Formula & System & Method & Remark & Energy of the adsorbed products relative to the separated reactants [eV] \\
\hline
amorphous HfO$_2$ with 6.7 OH/nm² & reaction O-H* + acetone → O-(acetone·H)*, 1.19 nm² surface unit cell & ωB97M-V//r²SCAN+rVV10 & not checked against measurements; includes a surface proton's move; one patch of a glass that a learned potential made & -0.47 \\